## amorphous 2:2:1 indium-gallium-zinc oxide, H atom (of a hydroxyl; nearest O at 0.991 and 1.85 Å; its O has Ga at 1.88 Å (which has 4 O), Ga at 1.96 Å (4 O)) at interstitial H (charge +1; as a hydroxyl; nearest metals Ga at 2.4 Å, Ga at 2.4 Å, In at 2.9 Å, In at 3.1 Å and Ga at 3.1 Å)
r2SCAN results
remark: such values missed their lab check, which had only other elements; a learned potential made the glass
²H NMR quadrupolar coupling parameter C_Q: 0.217 MHz
asymmetry η_Q of the quadrupole coupling tensor: 0.10

## amorphous TiO2 film surface with an areal OH density of 4.1/nm², reaction O-H* + Ru(acac)3 → O-Ru(acac)2* + Hacac (Ru(acac)3 = tris(acetylacetonato)ruthenium), A = 1.46 nm², P = 10 Pa
transition-state theory on rev-vdW-DF2//r2SCAN+rVV10 results
remark: this method missed its lab check on sticking probabilities; a lower, reacted state exists; one patch of a glass that a learned potential made; the saddle covers only part of the step
Arrhenius activation energy for reaction from the adsorbed state (250 °C): 1.24 eV
log10 k_fwd (k_fwd in s⁻¹, adsorbed reactant) at 250 °C: 0.4
log10 of the reverse rate constant in s⁻¹ at 250 °C: 3.0
log10 γ (γ = reaction probability per collision) at 250 °C: -9.2

## solid Pd(C8H11O2)2 (C8H11O2 has SMILES CC(=O)C1=C([O-])CCCC1), molecular crystal of Pbca symmetry, primitive cell containing 4 formula units
PBE0-D4//rev-vdW-DF2 results
remark: the same calculation in rev-vdW-DF2 missed its lab check on differences between like compounds
sublimation energy excluding zero-point and thermal contributions: 150.2 kJ mol⁻¹
heat of sublimation at 298 K (approximated as static energy − 2RT): 145.2 kJ mol⁻¹
change in D4 dispersion energy on sublimation (static, gas minus crystal): 156.9 kJ mol⁻¹

## interstitial C at the hcp Ru (12 -10 -2 3)/(-4 -6 10 13) asymmetric 53° boundary, ML-potential energy ranking 64 of 123 (1 = lowest energy), solute loading 0.77 atoms per nm²
LAK + Landauer transport results
remark: the same calculation in r2SCAN missed its lab check on pure metals' clean boundaries
excess specific resistance relative to the clean boundary: 0.022 fΩ m²
area-normalized resistance: 0.817 fΩ m²
average reflection probability of electrons arriving from the (12 -10 -2 3) grain: 52.9 %
average reflection probability of electrons arriving from the (-4 -6 10 13) grain: 60.0 %
specific Landauer conductance (per unit area): 0.6913 ×10¹⁵ S/m²

## (Ca, Si)-codoped w-AlN with Ca on 16.7% and Si on 16.7% of cation sites, (0001) film, 0% epitaxial strain, one Al32Ca8Si8N48 SQS supercell, single-domain state
PBEsol results
remark: the same calculation in r2SCAN+rVV10 missed its lab check
effective piezoelectric coefficient d33,f of a clamped film along the film normal: 4.31 pm/V

## SiC [F-43m], slip by 1/2[1-10] on (111), in the shuffle set, with 2×10²⁰ free electrons per cm³
LDA on r2SCAN geometries results
remark: not checked against measurements
unstable stacking-fault energy, relaxed only along the normal: 3837 mJ/m²

## amorphous SiO2 film surface with an areal OH density of 4.1/nm², reaction O-H* + RuO4 → O-RuO3(OH)* at a full inhibitor layer of butylphosphonic acid (bound by BuPO3H2 + OH* → PC4H10O3* + H2O; 3.4 per nm²), less one molecule per cell,, A = 1.45 nm², P = 10 Pa
transition-state theory on rev-vdW-DF2//r2SCAN+rVV10 results
remark: not checked against measurements; an unconfirmed saddle; one patch of a glass that a learned potential made; the slab has a lower form; with estimated vibrations
log10 k_fwd (k_fwd in s⁻¹, adsorbed reactant) at 250 °C: -0.8

## In3AlAs4 [P-43m], La on the In site, chemically ordered alloy
r2SCAN+rVV10 with HSE06 band edges results
sole stable charge state: 0.00 e

## LuSi [Cmcm], 0.2 at.% excess Lu
r2SCAN + transition-state theory with r2SCAN vibrations results
remark: this method missed its lab check on diffusion in compounds; a lower path may exist
E_a(D_f.u., ∥ c, 300 °C) for net transport of whole formula units, non-tracer: 2.33 eV
log10[D_f.u. (cm² s⁻¹)] for net mass transport, not tracer diffusion, at 100 °C, ∥ c: -35.2
log10[D_f.u. (cm² s⁻¹)] for net mass transport, not tracer diffusion, at 300 °C, ∥ c: -24.1
log10[D_f.u. (cm² s⁻¹)] for net mass transport, not tracer diffusion, at 400 °C, ∥ c: -21.1
pre-exponential term of the formula-unit diffusion coefficient for net transport in the c direction (not a tracer diffusivity): 0.0003 cm²/s
c-axis activation volume for net diffusive transport of whole formula units (not tracer diffusion): 0.35 atomic volumes

## HfZrO4 [Pc], defect pair of Si on the Hf site and H at an interstitial site, polar orthorhombic phase, Hf and Zr in alternate (001) planes, charge +1, C1 symmetry, local vibrational mode: the 2nd highest of 2, a bend or wag of H across its bond to O
HSE06 at r2SCAN's lattice results
remark: the structure may be metastable in r2SCAN
harmonic vibrational frequency: 1188 1/cm

## amorphous HfO2 with 6.7 OH per nm², reaction SiMe2(NMe2)2 → SiMe2(NMe2)* + NMe2* (SiMe2(NMe2)2 = bis(dimethylamino)dimethylsilane), 1.19 nm² cell, gas at 10 Pa
transition-state theory on ωB97M-V//r2SCAN+rVV10 results
remark: r2SCAN+rVV10 missed its lab check on sticking probabilities; one patch of a glass that a learned potential made; with estimated vibrations
log10 k_fwd (k_fwd in s⁻¹, adsorbed reactant) at 250 °C: -3.3

## reaction CNH* → NH* + C* on Si-terminated ZrSi2(021) (axes c < a < b)
harmonic transition-state theory on r2SCAN+rVV10//rev-vdW-DF2 results
remark: the same calculation in rev-vdW-DF2 missed its lab check on barriers
log10 k_f(200 °C) in s⁻¹: 3.6
log10 k_f(300 °C) in s⁻¹: 5.3
log10 k_f(400 °C) in s⁻¹: 6.5
log10 k_b (s⁻¹ per site, unit coverages) at 300 °C: -8.7

## clean copper (100) surface, reaction Hf(NEtMe)4 → Hf(NEtMe)3* + NEtMe* (Hf(NEtMe)4 = tetrakis(ethylmethylamido)hafnium), surface cell area 1.01 nm²
optB88-vdW//r2SCAN+rVV10 results
remark: not checked against measurements
reaction energy from the separated reactants to the adsorbed products, with the surface annealed: -2.08 eV

## a parallel bilayer of WS2 in AbA BcB stacking, at +1% biaxial strain, sites lettered from the bottom, anions in capitals
optB86b-vdW results
remark: not checked against measurements
electrostatic potential of the top vacuum region relative to the bottom one: -60.6 mV
frequency of the shearing vibration between rigid layers: 17.4 1/cm
rigid-layer breathing mode frequency: 29.3 1/cm
ΔE_VB at K (two highest valence bands): 68 meV
interlayer electrostatic potential difference (top minus bottom, averaged over each layer's atoms): -59.9 mV

## the gas-phase dissociation XeF4⁺ → XeF3⁺ + F
ωB97M-V//ωB97X-D3(BJ) results
remark: not checked against measurements
dissociation energy at 0 K: 0.48 eV

## amorphous 1:1:2 indium-gallium-zinc oxide, O atom (bonded to 2 In and 2 Zn at 1.92 to 2.22 Å), sample 5, generated by quenching, no defect introduced
r2SCAN results
remark: such values missed their lab check; a learned potential made the glass
nuclear quadrupole coupling constant C_Q of ¹⁷O: -2.20 MHz
asymmetry η_Q of the quadrupole coupling tensor: 0.58

## gaseous MoCpCl2, name: dichloro(cyclopentadienyl)molybdenum
B2GP-PLYP-D3(BJ)//ωB97X-D3(BJ) results
remark: not checked against measurements
first vertical ionization energy: 7.44 eV
adiabatic ionisation potential (AIP): 7.11 eV
vertical electron affinity: 1.56 eV
adiabatic EA: 1.77 eV
vertical detachment energy of the anion: 1.94 eV

## gas-phase reaction Zn(OtBu)2 → Zn(OH)(OtBu) + Me2C=CH2
CCSD(T)//PBE0-D3(BJ) results
remark: not checked against measurements
ΔH‡ (298 K), one step: 255.4 kJ mol⁻¹

## CoSi2 [Fm-3m], fluorite-type structure, in uniaxial strain normal to (111), lateral lattice held
r2SCAN results
remark: past the first instability in r2SCAN
smallest Christoffel matrix eigenvalue ρv² over all directions at 27% tensile strain: 34.2 GPa
smallest Christoffel matrix eigenvalue ρv² over all directions at 30% tensile strain: 25.6 GPa

## anatase-phase TiO2 with 2 Ti replaced by Al and 2 O replaced by F in a cell of 8 formula units, most stable configuration found, cell and ions fully relaxed, P2221 symmetry, ideal anatase axes (a ≤ b), single-domain response at fixed strain, T = 0 K
PBEsol results
remark: the same calculation in r2SCAN+rVV10 missed its lab check
dielectric constant along b between fields of ±1 MV/cm: 39.8
P_ind along b at 1 MV/cm: 3.43 μC/cm²
energy stored per unit volume in a 1 MV/cm field parallel to b: 1.69 J/cm³

## rutile SnO2, C on the O site, charge +2, C1 symmetry, local vibrational mode: the highest of 3, mainly a stretch of O-C
PBEsol at r2SCAN's lattice results
remark: its lab check passed, but had no case like this
harmonic vibrational frequency: 1376 1/cm

## gas-phase dissociative ionization e⁻ + AlH(NMe2) → AlH⁺ + NMe2 + 2 e⁻
B2GP-PLYP-D3(BJ)//ωB97X-D3(BJ) results
remark: not checked against measurements
0 K thermochemical limit for the reaction: 10.66 eV

## TiAl [P4/mmm], H interstitial migration
r2SCAN results
remark: not checked against measurements; run without spin, though r2SCAN would give the crystal moments
migration energy E_m within the (001) plane excluding ZPE: 0.52 eV
ZPE-corrected diffusion barrier in the (001) plane: 0.56 eV

## atomic Al adsorbed on Al-terminated Al3Ti(110)
r2SCAN+rVV10//rev-vdW-DF2 results
remark: the same calculation in rev-vdW-DF2 missed its lab check
formation energy relative to Al(s): 0.07 eV

## gas-phase reaction SbH2(OMe) → SbH2 + OMe
ωB97M(2)//PBE0-D3(BJ) results
remark: not checked against measurements
bond dissociation enthalpy (BDE) at 298 K: 273.6 kJ mol⁻¹

## dissociation of adsorbed NH3 into adsorbed NH2 and H on O-precovered Mo(110) (10.7 O atoms per nm²), supercell area of 1.12 nm²
r2SCAN+rVV10//rev-vdW-DF2 results
remark: the same calculation in rev-vdW-DF2 missed its lab check on clean surfaces' barriers; the layer has a lower arrangement that the search missed; the barrier may be too high, as the path starts above the reactants' lowest state
E_a from the adsorbed reactant: 1.19 eV
transition-state destabilisation relative to the clean surface, both energies referenced to the gas (positive = less stable): 0.18 eV

## rock-salt MgO, Ni on the Mg site, defect conc. 1E20/cm³, zero charge, 2 unpaired e⁻
PBEsol (partly with r2SCAN force constants) + T-matrix and Boltzmann transport results
remark: the same calculation in r2SCAN missed its lab check; leaves out scattering by the defect's spin or reorientation
lattice thermal conductivity at room temperature with a boundary scattering length of 20 nm: 18.2 W/(m·K)
lattice thermal conductivity at room temperature with a boundary scattering length of 100 nm: 28.5 W/(m·K)
lattice thermal conductivity at room temperature with a boundary scattering length of 1000 nm: 37.6 W/(m·K)

## gas-phase reaction Si(CH3)3(N(CH3)2) + B(OH)(OSiH3)2 → Si(CH3)3(OB(OSiH3)2) + HN(CH3)2, second reactant: a molecular model of boron's hydroxyl; surface modeled: silica
r2SCAN-D4//ωB97X-D3(BJ) results
remark: not checked against measurements; part of the path wasn't followed, so the barrier may be higher
activation enthalpy at 298 K relative to the separated reactants on the singlet surface: 34.4 kJ mol⁻¹

## HBr-mediated In–As bond scission in the InAs model cluster In(OH)2(H2O)-AsH2 in water, via initial addition of the incoming ligand to the metal, 1 M etchant as a preformed complex, 3 added explicit waters
DLPNO-CCSD(T)/CBS//B3LYP-D4 plus ωB97M-V/SMD solvation results
remark: this method missed its lab check; the metal has fewer neighbors than in many solids, so may react far more easily than its film; the metal may hold too few waters; ωB97M-V's barriers on metals are below measured ones
activation free energy at 25 °C (largest rise from the reactants or any earlier minimum): 108.5 kJ mol⁻¹
log10 of the pseudo-first-order Eyring rate constant per bond in s⁻¹ at 25 °C and 1 mol/L preassociated etchant: -6.2

## WO2Cl2 + Si → WO2Cl + SiCl reaction with all species adsorbed on W(110)
harmonic transition-state theory on rev-vdW-DF2 results
remark: this method missed its lab check on barriers
log10 k_b (s⁻¹ per site, unit coverages) at 300 °C: 7.2

## (Ca, Ge)-codoped w-GaN with Ca on 16.7% and Ge on 16.7% of cation sites, zero stress, one Ga32Ca8Ge8N48 special quasirandom structure (SQS)
PBEsol results
remark: not checked against measurements
longitudinal sound velocity v_33^D: 7.10 km s⁻¹

## heterostructure of SiO2 on 4H-SiC with (1-100) substrate orientation, O atom (bonded to 2 Si at 1.63 to 1.65 Å with an angle of 124°; 0.3 Å into the amorphous SiO2 from the interface) in a stack
HSE06 results
remark: one small model of the interface
q_IAO(O) in the ground state: -0.88 e